First-principles data

B3N2P (space group Imm2), +1.6% uniaxial strain along [100]
functional: GFN1-xTB (tight binding)
strain energy E_s: 3.223 meV per atom
axial stress under uniaxial loading (tensile positive): 8.162 GPa